Q: What does r²SCAN+rVV10 give for La5BiAs4 [R-3m]?
A: The shear modulus G is 39.8 GPa, the elastic modulus is 99.7 GPa, the Poisson ratio is 0.25, the crystal density is 6.51 g/cm3, the bulk modulus of elasticity is 67.4 GPa and the elastic anisotropy (universal index) is 1.0.

Q: What does r²SCAN+U give for orthorhombic TbFeO3 [Pnma, No. 62]?
A: The Pugh's ratio B/G is 2.15, the speed of sound (longitudinal) is 6.43 km s⁻¹, the transverse elastic wave velocity v_t is 3.44 km s⁻¹, the Debye-averaged speed of sound is 3.84 km s⁻¹, the characteristic Debye temperature Θ is 509 K and the glass limit of κ_lat is 1.5 W/m·K.

Task: estimate the r²SCAN+rVV10 shifted to the HSE06 gap result for monoclinic K2SrMgCl6 [P21/c, No. 14].
Answer: zero-frequency electronic refractive index 1.64, high-frequency dielectric constant 2.68, real part of the complex refractive index at 589 nm 1.66, birefringence Δn at long wavelengths 0.002, 589 nm birefringence 0.002 and Abbe's number 49

Task: estimate the r²SCAN+rVV10 result for triclinic Pb2(Se2)(SeH)2 [P1, No. 1].
Answer: electron DOS effective mass 0.64 m₀, conduction-band effective DOS at 300 K 1.3e+19 cm^-3, energy separation to the next conduction band 1.03 eV, m_h* 0.52 m₀, m_h* (DOS) 0.65 m₀ and hole effective density of states (Nv) at 300 K 1.3e+19 cm^-3

Q: What does DFT-r2SCAN give for orthorhombic HfGaAl [Imma, No. 74]?
A: The interband part of Im ε(ω) at a photon energy of 3 eV is 22 and the interband part of Im ε(ω) at a photon energy of 5 eV is 13.

Q: What does r²SCAN+U+rVV10 give for Al2TiBr8 [C2/c]?
A: The Pugh's ratio B/G is 1.75, the speed of sound (longitudinal) is 2.42 km s⁻¹, the transverse elastic wave velocity v_t is 1.38 km s⁻¹, the Debye-averaged speed of sound is 1.53 km s⁻¹, the characteristic Debye temperature Θ is 146 K and the glass limit of κ_lat is 0.29 W/m·K.

Task: estimate the DFT-r2SCAN result for Ca2NiIr3Sb4 [P-4m2].
Answer: ε_1 at 633 nm -3.2 and ε_2 at 633 nm 10

Task: estimate the r²SCAN+rVV10 result for monoclinic CuSO3 [C2/m, No. 12].
Answer: ∂E_g/∂p 17.4 meV/GPa, calculated hydrostatic deformation potential of the gap (dE_g/dlnV) -0.43 eV, calculated change in the smallest direct energy gap per unit volumetric strain -0.22 eV, logarithmic derivative of the magnetic moment with respect to volume -0.05 and bulk modulus of elasticity 24.5 GPa

Task: estimate the r²SCAN+U result for orthorhombic La3FeO6 [Cmc21, No. 36].
Answer: shear modulus G 46.9 GPa, elastic modulus 125 GPa, Poisson ratio 0.33, crystal density 5.94 g/cm3, bulk modulus of elasticity 122 GPa and elastic anisotropy (universal index) 0.26

Q: What does DFT-r2SCAN give for rhombohedral RbUO2(NO3)3 [R-3c, No. 167]?
A: The hole effective mass in the ab plane is 46 m₀ and the m_h* along c is 21 m₀.

Task: estimate the r²SCAN+rVV10 result for La3AsP2 [I4/mmm].
Answer: interband part of Im ε(ω) at a photon energy of 0.5 eV 10, interband part of Im ε(ω) at a photon energy of 0.75 eV 10, interband part of Im ε(ω) at a photon energy of 1 eV 9.2, interband part of Im ε(ω) at a photon energy of 1.25 eV 8.5, interband part of Im ε(ω) at a photon energy of 1.5 eV 8.1 and interband part of Im ε(ω) at a photon energy of 2 eV 8.2

Task: estimate the DFT-r2SCAN result for Ta2Co2Zn [P4/mbm].
Answer: principal component of the electric field gradient at the tantalum site 22.5 ×10²¹ V/m², EFG asymmetry parameter η at the Ta site 0.37, Ta NQCC (absolute value) 1721 MHz, Ta NQR frequency ν_NQR (highest line) 364 MHz, principal component of the electric field gradient at the cobalt site 5.81 ×10²¹ V/m² and EFG asymmetry parameter η at the Co site 0.21

Task: estimate the r²SCAN+rVV10 result for BaIrGeBi [P4/nmm].
Answer: Ge NQCC (absolute value) 13.0 MHz, Ge NQR frequency ν_NQR (highest line) 2.17 MHz, principal component of the electric field gradient at the bismuth site -87.5 ×10²¹ V/m², EFG asymmetry parameter η at the Bi site 0.00, Bi NQCC (absolute value) 893 MHz and Bi NQR frequency ν_NQR (highest line) 149 MHz

Q: What does DFT-r2SCAN give for orthorhombic K2SnO2 [P212121, No. 19]?
A: The shear modulus G is 17.3 GPa, the elastic modulus is 42.2 GPa, the Poisson ratio is 0.22, the crystal density is 3.50 g/cm3, the bulk modulus of elasticity is 24.6 GPa and the elastic anisotropy (universal index) is 0.25.

Q: What does r²SCAN+rVV10 give for CsTl2PbBr5 [Immm]?
A: The m_e* is 0.35 m₀.

Task: estimate the DFT-r2SCAN result for orthorhombic YScCu10 [Pmmm, No. 47].
Answer: shear modulus G 51.1 GPa, elastic modulus 135 GPa, Poisson ratio 0.32, crystal density 7.55 g/cm3, bulk modulus of elasticity 128 GPa and elastic anisotropy (universal index) 0.05

Q: What does DFT-r2SCAN give for tetragonal Sr2MgAg3As4 [P-4m2, No. 115]?
A: The 4d orbital population per Ag atom (occupied states) is 9.8, the DOS-weighted average of E − E_F over occupied Ag 4d states is -5.17 eV, the 4s orbital population per As atom (occupied states) is 1.8, the DOS-weighted average of E − E_F over occupied As 4s states is -11.03 eV, the 4p orbital population per As atom (occupied states) is 4.3 and the DOS-weighted average of E − E_F over occupied As 4p states is -3.02 eV.

Task: estimate the DFT-r2SCAN result for orthorhombic AgMnNpS4 [Imma, No. 74].
Answer: DOS-weighted average of E − E_F over occupied Np 5f states -1.22 eV, 3p orbital population per S atom (occupied states) 4.6 and DOS-weighted average of E − E_F over occupied S 3p states -3.20 eV

Task: estimate the r²SCAN+U result for trigonal FePdIrO6 [P-31c, No. 163].
Answer: E_form -0.93 eV/atom

Task: estimate the r²SCAN+U result for triclinic Cs2Cu3CoF10 [P-1, No. 2].
Answer: principal component of the electric field gradient at the cesium site -5.86 ×10²¹ V/m², EFG asymmetry parameter η at the Cs site 0.29, Cs NQCC (absolute value) 0.486 MHz, Cs NQR frequency ν_NQR (highest line) 0.103 MHz, principal component of the electric field gradient at the cobalt site 9.46 ×10²¹ V/m² and EFG asymmetry parameter η at the Co site 0.24

Task: estimate the DFT-r2SCAN result for monoclinic Ti6ZnAl2 [C2/m, No. 12].
Answer: elastic modulus c46 17.7 GPa

Q: What does DFT-r2SCAN give for hexagonal TiMoGaC [P63mc, No. 186]?
A: The spectral reflectance R(λ) at 450 nm is 51 %, the spectral reflectance R(λ) at 550 nm is 47 %, the spectral reflectance R(λ) at 633 nm is 48 % and the spectral reflectance R(λ) at 650 nm is 49 %.

Q: What does r²SCAN+rVV10 give for monoclinic Ba2InSbO [P21/m, No. 11]?
A: The effective mass of holes at 14° to the bc-plane normal is 0.32 m₀, the effective mass of holes in the b direction is 0.54 m₀ and the m_h* (14° from c) is 1.8 m₀.

Q: What does r²SCAN+U give for trigonal Sr3MnTa2O9 [P-3m1, No. 164]?
A: The electron mass m* in the basal (ab) plane is 0.83 m₀ and the effective electron mass in the c direction is 1.5 m₀.